formula	space group	system	theory	remark	result
wurtzite AlN	P63mc	Pt on Al's site, charge -2, spin 1/2, about C1 symmetry, nucleus: N with 3 Al at 1.80 to 1.85 Å and 1 Pt at 2.18 Å, 2.18 Å from the atom with the most spin	DD-PBE0 on HSE06 geometries	-	isotropic ¹⁴N hyperfine coupling a 10.5 MHz; axial ¹⁴N hyperfine coupling b (A∥ = a + 2b) 4.90 MHz; quadrupole coupling eQVzz/h of ¹⁴N 1.72 MHz; net spin on the atom (in its Voronoi cell) 0.097 electrons
α-GaN	-	Fe–Li defect pair (FeGa–LiGa), charge +1, spin 3, about Cs symmetry, nucleus: N with 1 Fe at 1.84 Å, 2 Ga at 1.96 Å and 1 Li at 2.04 Å, 1.84 Å from the atom with the most spin	r²SCAN on HSE06 geometries	may be spin-contaminated; in a test radical the isotropic part was over 25% off the all-electron value	isotropic ¹⁴N hyperfine coupling a 2.53 MHz; axial ¹⁴N hyperfine coupling b (A∥ = a + 2b) -2.31 MHz